Within LAK on r²SCAN geometries, a Zn atom (bonded to 4 O; 3.75 Å from the defect) at interstitial H (charge +1; as a hydroxyl; nearest metals Zn at 2.4 Å, Zn at 2.4 Å, Zn at 2.6 Å, Zn at 2.6 Å and In at 2.7 Å) in amorphous In-Zn-O with In:Zn = 1:5 (remark: such values missed their lab check; a learned potential made the glass) is found to have a ⁶⁷Zn C_Q of 10.1 MHz.
Within HSE06 on r²SCAN geometries, a Zn atom (bonded to 4 O; 2.97 Å from the defect) at interstitial H (charge -1; as H on metal; nearest metals Zn at 1.8 Å, In at 2.0 Å, Zn at 2.8 Å, Zn at 3.0 Å and In at 3.0 Å) in amorphous In-Zn-O with In:Zn = 1:2 (remark: such values missed their lab check; a learned potential made the glass; usually not the lowest form at this charge) is found to have a ⁶⁷Zn C_Q of 45.6 MHz.
A Zn atom (bonded to 4 O at 1.89 to 2.09 Å) in amorphous Ga-Zn-O with Ga:Zn = 1:2 (defect-free, quenched sample 4) was studied in r2SCAN (remark: such values missed their lab check; a learned potential made the glass), where its ⁶⁷Zn C_Q equals 25.0 MHz and its EFG asymmetry parameter η equals 0.68.
Within LAK on r²SCAN geometries, a Zn atom (bonded to 4 O; to 3 O without the defect; 2.37 Å from the defect) at an O vacancy (charge +2; the missing O was bonded to 4 Zn; nearest metals Zn at 2.1 Å, Zn at 2.4 Å, Zn at 2.6 Å, Zn at 3.0 Å and Ga at 3.2 Å) in amorphous Ga-Zn-O with Ga:Zn = 1:5 (remark: such values missed their lab check; a learned potential made the glass; includes a lasting rearrangement of the glass) is found to have a ⁶⁷Zn C_Q of 23.2 MHz.
Within r2SCAN, a Zn atom (bonded to 3 O and 1 H; to 3 O without the defect; 2.17 Å from the defect) at interstitial H (charge -1; as H on metal; nearest metals Zn at 1.7 Å, In at 1.9 Å, Zn at 2.2 Å, Zn at 3.3 Å and Zn at 3.3 Å) in amorphous 5:1:6 indium-gallium-zinc oxide (remark: such values missed their lab check; a learned potential made the glass; usually not the lowest form at this charge) is found to have a ⁶⁷Zn C_Q of 48.6 MHz and an EFG asymmetry parameter η of 0.31.